Calculated properties

SrB2O4 in C2/c was studied in r2SCAN+rVV10, where its modulus of elasticity in shear equals 38 GPa and its modulus of elasticity in tension equals 99 GPa.

Within DFT (r2SCAN), YPd3Si2 in Imma is found to have a modulus of elasticity in shear of 59 GPa and a modulus of elasticity in tension of 157 GPa.

Within r2SCAN+rVV10, NaZn4Sb3 in P63/mmc is found to have a modulus of elasticity in shear of 9 GPa and a modulus of elasticity in tension of 26 GPa.

Within DFT (r2SCAN), Rb2Hg3F9 in P-3m1 is found to have a modulus of elasticity in shear of 16.8 GPa and a modulus of elasticity in tension of 46.3 GPa.

ScCoP in Pnma was studied in DFT (r2SCAN), where its modulus of elasticity in shear equals 102.3 GPa and its modulus of elasticity in tension equals 252 GPa.

Within DFT (r2SCAN), EuGa2 in P6/mmm is found to have a modulus of elasticity in shear of 42 GPa and a modulus of elasticity in tension of 100 GPa.

CsUS3 in P63/mmc was studied in r2SCAN+rVV10, where its modulus of elasticity in shear equals 5.2 GPa and its modulus of elasticity in tension equals 14.2 GPa.

Within DFT (r2SCAN), HfNi2Si2 in I4/mmm is found to have a modulus of elasticity in shear of 86 GPa and a modulus of elasticity in tension of 224 GPa.